Calculated properties

Crystal  System  Functional  Greatest distance of the primary recoil atom from its original site for an initial kinetic energy of 14.3 eV [Å]
antimony telluride (Sb₂Te₃)  primary Te recoil, Bi2Te3-type, 3 Sb nearest neighbours, 140 atoms, 0 K, lattice fixed at r2SCAN+rVV10, PKA launched about 3° off [112̄0], 42° away from a bonded neighbour, passing 0.2 Å from the Te atom lying 4.3 Å ahead  r2SCAN molecular dynamics  4.35